Computed values

compound & case & functional & remark & energy of the transition state with respect to the separated reactants (free molecule and glass) [eV] \\
\hline
amorphous-phase Al₃O₃N & reaction Al-O + NH3 → Al-NH2 + H-O of one molecule with one Al-O bond, a single 1.98 Å bond taken as typical, Al under attack has 3 Al–O and 2 Al–N bonds, leaving O bridges 3 Al with angles of 88° and 123° to the attacked bond & rev-vdW-DF2 on r2SCAN+rVV10 geometries & barely checked against measurements; a learned potential made the glass; other bonds change too; probably about 0.2 eV too low, to judge by coupled cluster on molecules; the search is unsure in glasses with a metal & 3.15 \\
amorphous GeSe & reaction Ge-Ge + H2 → Ge-H + H-Ge of one molecule with one Ge-Ge bond, at one 2.55 Å bond picked as typical, with the attacked Ge bonded to 2 Se and 2 Ge, and the leaving Ge to 3 Se and 1 Ge at angles of 105°, 115° and 132° to the bond & PBE0-D3(BJ) on r2SCAN+rVV10 geometries & barely checked against measurements; a learned potential made the glass; other bonds change too; probably about 0.2 eV too low, to judge by coupled cluster on molecules; includes a lasting rearrangement of the glass; a higher saddle may lie on the way & 1.71 \\